Pt (Fm$\bar{3}$m) | HSE06+D3 | spin moment of Pt: 0.56 μB